clean Cu(100) surface, surface Cu atom (bonded to 8 Cu, and to 2 O of the adsorbate; 0.1 Å above the adsorbate-free surface's top heavy atom; one of 2 alike) beside reacted O3 (split into O (on Cu) and O2 (on Cu)), θ = 0.99 nm⁻² by r2SCAN ΔSCF on r2SCAN+rVV10 geometries (remark: other products may be lower) => core-level Cu 2p3/2 binding energy (from the Fermi level, calibrated to one measured line) 932.02 eV, core-level Cu 2p3/2 binding-energy shift (relative to the substrate's own line) -0.79 eV, initial-state part of the Cu 2p3/2 shift (relative to the substrate's own line) -0.61 eV, final-state (screening) part of the Cu 2p3/2 shift (relative to the substrate's own line) -0.18 eV